{"formula": "Bi2AlGa", "sg": "Aem2, #39", "xc": "hybrid DFT (HSE06)", "remark": "doubtful: it includes the strain energy of another functional's geometry", "configurational energy (I-42d ordering taken as zero) [meV/atom]": -0.543}
{"formula": "CuAlTe2 (copper aluminum ditelluride)", "sg": "Pmn21, #31", "xc": "WC", "remark": "doubtful: it includes the strain energy of another functional's geometry", "configurational energy (I-42d ordering taken as zero) [meV/atom]": 60.10}
{"formula": "Ga2SiSe", "sg": "Cm", "xc": "hybrid DFT (HSE06)", "remark": "doubtful: it includes the strain energy of another functional's geometry", "configurational energy (I-42d ordering taken as zero) [meV/atom]": 56.94}
{"formula": "SnHgAs2", "sg": "Pmm2, #25", "xc": "DFT-PBEsol", "configurational energy (I-42d ordering taken as zero) [meV/atom]": 17.90}